r²SCAN gives one additional C atom incorporated in an amorphous Ti<sub>42</sub>Si<sub>8</sub>N<sub>50</sub> matrix (in one cell, at the most stable site, with nearby atoms Si 1.92, Si 1.96, Ti 2.25, Ti 2.25, Ti 2.32, Ti 2.36 Å away) (remark: a most stable site has a host atom moved to another place, and a lower one may have been missed; a learned potential made the glass) a C vib. freq. (lowest of 3, fixed host) of 497 cm-1, a C vibrational frequency (host atoms fixed, middle of three modes) of 532 cm-1 and a wavenumber of the highest of three localised carbon modes in a rigid host of 653 cm-1. rev-vdW-DF2 gives subsurface interstitial C under the stepped Ru(10-15) surface (1.0 C atoms/nm², most stable site 2.15 to 4.3 Å deep) a frozen-host frequency of the lowest-lying of the three vibrational modes of the carbon atom of 540 cm-1, a middle of the three vibrational frequencies of C (host atoms fixed) of 630 cm-1 and a wavenumber ν̃ of the highest of three localised carbon vibrations in a static lattice of 633 cm-1.